DFT results

HSE predicts that triclinic Cs2SiO2(OH)2 (space group P-1) has a calculated least direct gap of 5.64 eV and a calculated band gap with spin-orbit coupling of 5.59 eV.
r²SCAN gives hexagonal MgNi2 (space group P63/mmc) a field gradient Vzz (Mg) of -0.21 ×10²¹ V/m², a field gradient's asymmetry (Mg) of 0.00, a quadrupole coupling size (Mg) of 1.02 MHz and a highest NQR line (Mg) of 0.305 MHz.
r2SCAN+rVV10 gives orthorhombic CeYbCuTe3 (space group Cmcm) a magnetic moment of 0.00 μB/atom.
r2SCAN+rVV10 gives MnSb4Se7 (space group Cm) an electron effective mass of 0.22 m_e.
r2SCAN+rVV10 gives orthorhombic FrFe2Te3 (space group Cmcm) a mean Bader basin volume (Fr) of 42.8 Å³, a mean Bader basin volume (Fe) of 14.4 Å³ and a mean Bader basin volume (Te) of 43.0 Å³.
r2SCAN+U shifted to the HSE06 gap gives triclinic K2GeVF6 (space group P-1) a refractive index at long wavelengths of 1.61, an electronic permittivity of 2.58, a refractive index at 589 nm of 1.63, a birefringence at long wavelengths of 0.005, a birefringence at 589 nm of 0.005 and a Abbe number of 30.
r²SCAN predicts that PrFeGe3 (space group I4mm) has a shear modulus of 50.5 GPa, a Young's modulus of 127 GPa, a Poisson ratio of 0.26, a density of 7.29 g/cm³, a hydrostatic bulk modulus of 86.9 GPa and a universal anisotropy index of 0.13.
r²SCAN gives tetragonal Zr2Pd2AlBi (space group I-42d) a nearest neighbours (Zr–Pd) of 2.65 Å, a nearest neighbours (Pd–Al) of 2.68 Å and a nearest neighbours (Pd–Bi) of 2.81 Å.
r²SCAN gives monoclinic Ca4GaBi (space group C2/c) a mean Bader charge (Ca) of 1.21 e, a mean Bader charge (Ga) of -2.50 e and a mean Bader charge (Bi) of -2.32 e.
HSE gives tetragonal silver hexafluorotantalate (space group P42/mcm) a calculated least direct gap of 5.56 eV, a calculated band gap with spin-orbit coupling of 5.40 eV and a calculated least direct gap with spin-orbit coupling of 5.42 eV.
r²SCAN predicts that CaMgPtGa (space group Cmc21) has a width of hyperbolic range of 0.00 eV and a mean interband ε2 from 800 to 2500 nm of 34.
r²SCAN gives orthorhombic cesium tin fluoride (space group Pnma) a gap slope with pressure of -3.7 meV/GPa, a calculated gap slope with log volume of 0.05 eV, a calculated least direct gap slope with log volume of 0.14 eV and a hydrostatic bulk modulus of 13.8 GPa.
r²SCAN gives HfZnAl (space group Imma) a magnetic moment of 0.00 μB/atom.
HSE predicts that NaBiWTeO8 (space group I-4) has a calculated least direct gap of 4.37 eV, a calculated band gap with spin-orbit coupling of 3.95 eV and a calculated least direct gap with spin-orbit coupling of 4.09 eV.
r²SCAN gives Ba2Au3In4Ge (space group P-4m2) a states at the Fermi level of 0.54 per eV per atom.
r²SCAN gives tetragonal Ni2CuAuN (space group P4/mmm) a quadrupole coupling size (Cu) of 10.5 MHz, a highest NQR line (Cu) of 5.23 MHz, a field gradient Vzz (N) of 2.57 ×10²¹ V/m², a field gradient's asymmetry (N) of 0.00, a quadrupole coupling size (N) of 1.27 MHz and a highest NQR line (N) of 0.954 MHz.
r²SCAN gives LaPd2SnSb (space group P4/nmm) a colour CIELAB (L*) of 74, a colour CIELAB (a*) of 1, a colour CIELAB (b*) of 7 and a colour CIELAB (C*) of 7.
r2SCAN+rVV10 predicts that monoclinic FrRbTe5 (space group Cm) has an energy above hull of 8 meV/atom, a density of 5.47 g/cm³ and a formation energy with spin-orbit coupling of -0.636 eV/atom.
r²SCAN predicts that Ho2AlSi2 (space group Immm) has a states at the Fermi level of 0.44 per eV per atom.
r²SCAN predicts that orthorhombic WPt3 (space group Pmmn) has a colour CIELAB (L*) of 83, a colour CIELAB (a*) of -1, a colour CIELAB (b*) of -1 and a colour CIELAB (C*) of 1.
r²SCAN gives tetragonal Hf4CN (space group I41md) a reflectance (450 nm) of 37 %, a reflectance (550 nm) of 42 %, a reflectance (633 nm) of 45 % and a reflectance (650 nm) of 46 %.
r²SCAN predicts that monoclinic CoRh6Pt (space group C2/m) has a largest spin moment within a sphere of 2.24 μB.
r²SCAN predicts that hexagonal BaSr2Al5 (space group P63/mmc) has a states at the Fermi level of 0.39 per eV per atom.
r2SCAN+rVV10 gives triclinic C6H16Cu2N2O12 (space group P-1) an elastic constant (C24) of 4.2 GPa, an elastic constant (C25) of -4.4 GPa, an elastic constant (C26) of 4.6 GPa, an elastic constant (C34) of 9.7 GPa, an elastic constant (C35) of -19.1 GPa and an elastic constant (C36) of -7.7 GPa.
r²SCAN predicts that tetragonal ScPt7Ge2 (space group I4/mmm) has an interband ε2 (0.5 eV) of 61, an interband ε2 (0.75 eV) of 43, an interband ε2 (1 eV) of 24, an interband ε2 (1.25 eV) of 22, an interband ε2 (1.5 eV) of 25 and an interband ε2 (2 eV) of 29.
r2SCAN+rVV10 gives As4S4 (space group C2/c) a nearest neighbours (As–S) of 2.23 Å.
r²SCAN gives BeAs2 (space group P21/c) a gap slope with pressure of -6.2 meV/GPa, a calculated gap slope with log volume of 0.44 eV, a calculated least direct gap slope with log volume of 0.77 eV and a hydrostatic bulk modulus of 71.2 GPa.
r²SCAN gives cubic MnNiRhAl (space group F-43m) a magnetisation of 1.12 T and a spin polarisation at Fermi level of 45 %.
r²SCAN gives orthorhombic Y2Zn5Sn (space group Cmcm) a states at the Fermi level per eV per atom of its element (Y 4d) of 0.79, a states at the Fermi level per eV per atom of its element (Zn 3d) of 0.008, a states at the Fermi level per eV per atom of its element (Sn 5s) of 0.006 and a states at the Fermi level per eV per atom of its element (Sn 5p) of 0.14.
r²SCAN gives CaScF5 (space group C2/c) a mean Bader basin volume (Ca) of 11.9 Å³, a mean Bader basin volume (Sc) of 8.1 Å³ and a mean Bader basin volume (F) of 17.2 Å³.
r2SCAN+rVV10 gives triclinic C18H12AuS12 (space group P-1) a plasma frequency of 0.97 eV, a rms Fermi velocity of 1.80 ×10⁵ m/s, a resistivity times mean free path of 102 ×10⁻¹⁶ Ω m², a lowest plasma frequency of 0.53 eV, a highest plasma frequency of 1.39 eV and a resistivity times mean free path along best axis of 53.1 ×10⁻¹⁶ Ω m².
r2SCAN+SOC predicts that La2GeS5 (space group P21/c) has a r2SCAN gap with the coupling of 2.38 eV.